Within r2SCAN+rVV10 shifted to the HSE06 gap, C$_{12}$H$_{12}$O$_{3}$SeW [P-1, No. 2] is found to have a long-wavelength refractive index of 1.96, an ε$_{inf}$ of 3.85, a RI at 589 nm of 2.05, a Δn(λ → ∞) of 0.152, a birefringence value (Δn) at λ = 589 nm of 0.191 and an Abbe number V$_{d}$ of 11. Within r2SCAN shifted to the HSE06 gap, β-Cu$_{2}$BaS$_{2}$ is found to have a long-wavelength refractive index of 2.75, an ε$_{inf}$ of 7.56, a RI at 589 nm of 2.87, a Δn(λ → ∞) of 0.024, a birefringence value (Δn) at λ = 589 nm of 0.365 and a direct absorption onset at α = 1 μm⁻¹ of 1.45 eV. PdCu$_{2}$Cs$_{2}$Br$_{6}$ [C2/m, No. 12] was studied in r2SCAN+rVV10 shifted to the HSE06 gap, where its long-wavelength refractive index equals 2.18, its ε$_{inf}$ equals 4.75, its RI at 589 nm equals 2.87, its Δn(λ → ∞) equals 0.529, its birefringence value (Δn) at λ = 589 nm equals 1.648 and its direct absorption onset at α = 1 μm⁻¹ equals 1.82 eV. NiZnMg$_{30}$O$_{32}$ [P4/mmm, No. 123] was studied in r2SCAN+U shifted to the HSE06 gap, where its long-wavelength refractive index equals 1.70, its ε$_{inf}$ equals 2.88, its RI at 589 nm equals 1.71, its Δn(λ → ∞) equals 0.000, its birefringence value (Δn) at λ = 589 nm equals 0.000 and its Abbe number V$_{d}$ equals 67. NiCu$_{2}$F$_{6}$ [C2/c, No. 15] was studied in r2SCAN+U shifted to the HSE06 gap, where its long-wavelength refractive index equals 1.59, its ε$_{inf}$ equals 2.51, its RI at 589 nm equals 1.61, its Δn(λ → ∞) equals 0.120, its birefringence value (Δn) at λ = 589 nm equals 0.134 and its Abbe number V$_{d}$ equals 40. Bi2Mo3O12 [P21/c] was studied in r2SCAN shifted to the HSE06 gap, where its long-wavelength refractive index equals 2.30, its ε$_{inf}$ equals 5.30, its RI at 589 nm equals 2.40, its Δn(λ → ∞) equals 0.115, its birefringence value (Δn) at λ = 589 nm equals 0.145 and its Abbe number V$_{d}$ equals 17. BiCuO2 [R-3m] was studied in r2SCAN shifted to the HSE06 gap, where its long-wavelength refractive index equals 2.31, its ε$_{inf}$ equals 5.35, its RI at 589 nm equals 2.44, its Δn(λ → ∞) equals 0.159, its birefringence value (Δn) at λ = 589 nm equals 0.206 and its direct absorption onset at α = 1 μm⁻¹ equals 3.01 eV. Within r2SCAN+U shifted to the HSE06 gap, Cr$_{2}$Ti$_{3}$NbP$_{6}$O$_{24}$ [P1, No. 1] is found to have a long-wavelength refractive index of 1.90, an ε$_{inf}$ of 3.63, a RI at 589 nm of 1.73, a Δn(λ → ∞) of 0.285, a birefringence value (Δn) at λ = 589 nm of 0.137 and a direct absorption onset at α = 1 μm⁻¹ of 1.36 eV.